DFT results

Compound & Space group & Functional & Remark & ΔE$_{mix}$ vs. I4mm HfTiN$_{2}$O and I4mm HfTiN$_{2}$S [meV/atom] \\
\hline
Hf$_{2}$Ti$_{2}$N$_{4}$SO & Amm2, orthorhombic & PBEsol & doubtful: the cell and its end members may not have kept one structure & 63.58 \\